First-principles data

Calculations on the N-for-O substitution with H introduced near the bixbyite In2O3(001)/amorphous Al2O3 heterointerface (2.5 Å into the bixbyite In2O3 from interface 1) with HSE06 (remark: one site in one model; the passivant doesn't stay bonded at the defect; its depth differs with its charge; this method missed its lab check) yield a Fermi-contact term A_iso for N-14, atom of highest spin density, q = +1 of 24.5 MHz.
Calculations on an O vacancy with 2 N in place of 2 O beside it near the interface of amorphous HfO2 on amorphous InGaZn4O7 (0.6 Å into the amorphous InGaZn4O7 from interface 1) with HSE06 (remark: one site in one model; this method missed its lab check) yield a Fermi-contact term A_iso for N-14, atom of highest spin density, q = +4 of 15.5 MHz.
With HSE06, we obtain for V_O with added N near the a-HfO2/a-In2O3 interface (1.3 Å into the amorphous In2O3 from interface 1) (remark: one site in one model; this method missed its lab check) a Fermi-contact term A_iso for N-14, atom of highest spin density, q = +4 of 44.0 MHz.
With HSE06, we obtain for an N dangling bond (backed by three Ga) with added F near the interface of Al2O3 on GaN(0001) (1.3 Å into the GaN from interface 2, the N face, (000-1), of GaN against Al2O3) (remark: one site in one model; the passivant doesn't stay bonded at the defect; the defect moves or rebonds away from this site; this method missed its lab check) a Fermi-contact term A_iso for N-14, atom of highest spin density, q = -1 of 35.9 MHz.
Calculations on N on O's site with added H near the interface of amorphous SiO2 on amorphous InGaZnO4 (model 2) (1.8 Å into the amorphous SiO2 from interface 1) with HSE06 (remark: one site in one model; the passivant doesn't stay bonded at the defect; this method missed its lab check) yield a Fermi-contact term A_iso for N-14, atom of highest spin density, q = +3 of 35.8 MHz.
Calculations on a near-interface O vacancy with 2 N substituted for 2 O beside it, for amorphous Al2O3 on amorphous InGaZnO4 (6.4 Å into the amorphous InGaZnO4 from interface 1) with HSE06 (remark: one site in one model; this method missed its lab check) yield a Fermi-contact term A_iso for N-14, atom of highest spin density, q = +1 of 25.8 MHz.
Calculations on V_O with added N near the a-Al2O3/a-InGa3Zn2O8 interface (0.7 Å into the amorphous Al2O3 from interface 1) with HSE06 (remark: one site in one model; this method missed its lab check) yield a Fermi-contact term A_iso for N-14, atom of highest spin density, q = 0 of 21.3 MHz.
With HSE06, we obtain for an O vacancy with added N near the interface of amorphous HfO2 on amorphous In3GaZn2O8 (0.1 Å into the amorphous HfO2 from interface 1) (remark: one site in one model; this method missed its lab check) a Fermi-contact term A_iso for N-14, atom of highest spin density, q = +4 of 34.2 MHz.
With HSE06, we obtain for an O vacancy with added N near the interface of amorphous Al2O3 on amorphous InGaZn4O7 (1.9 Å into the amorphous Al2O3 from interface 1) (remark: one site in one model; its depth differs with its charge; this method missed its lab check) a Fermi-contact term A_iso for N-14, atom of highest spin density, q = +2 of 23.6 MHz.
With HSE06, we obtain for V_O with added N near the a-HfO2/a-InGa3Zn2O8 interface (2.5 Å into the amorphous InGa3Zn2O8 from interface 1) (remark: one site in one model; this method missed its lab check) a Fermi-contact term A_iso for N-14, atom of highest spin density, q = +2 of 40.4 MHz.
Calculations on V_O with added N near the a-Al2O3/a-In3GaZn2O8 interface (6.7 Å into the amorphous In3GaZn2O8 from interface 2) with HSE06 (remark: one site in one model; this method missed its lab check) yield a Fermi-contact term A_iso for N-14, atom of highest spin density, q = +4 of 47.4 MHz.
Calculations on a Si dangling bond (backed by three N) with added O near the interface of SiO2 on Si3N4 (2.0 Å into the amorphous Si3N4 from interface 1) with HSE06 (remark: one site in one model; the defect moves or rebonds away from this site; this method missed its lab check) yield a Fermi-contact term A_iso for N-14, atom of highest spin density, q = 0 of 23.7 MHz.
Calculations on an N dangling bond (backed by three Ga) near the interface of Si3N4 on the polar faces of GaN (1.0 Å into the GaN from interface 2, the N face, (000-1), of GaN against Si3N4) with HSE06 (remark: one site in one model; this method missed its lab check) yield a Fermi-contact term A_iso for N-14, atom of highest spin density, q = 0 of 35.5 MHz.
With HSE06, we obtain for a regular Si-Si bond with added N near the interface of nitrided SiO2 on Si(001) (1.2 Å into the Si from interface 1) (remark: one site in one model; this method missed its lab check) a Fermi-contact term A_iso for N-14, atom of highest spin density, q = 0 of 13.5 MHz.
Calculations on an N dangling bond (backed by three Al) with O in place of the N near the interface of Al2O3 on Al0.25Ga0.75N(0001) (1.3 Å into the Al0.25Ga0.75N from interface 2, the N face, (000-1), of Al0.25Ga0.75N against Al2O3) with HSE06 (remark: one site in one model; this method missed its lab check) yield a Fermi-contact term A_iso for N-14, atom of highest spin density, q = +1 of 29.7 MHz.